Simulation summary

titanium disilicide (TiSi<sub>2</sub>) [Fddd, orthorhombic], freestanding 0.62 nm thick membrane with (010) surface orientation, made, with a the shortest axis and c the longest, 9 atomic layers, both faces Si-terminated and cut 0.72 Å above the next Ti layer, with 4.9 N atoms/nm² adsorbed in an ordered layer on the top face by r2SCAN (remark: partly reconstructed from the ideal cut) -> z(N) − z(highest film atom) 0.62 angstrom, minimum distance between adsorbed N and its nearest Si neighbor 1.65 angstrom, minimum distance between adsorbed N and its nearest Ti neighbor 1.82 angstrom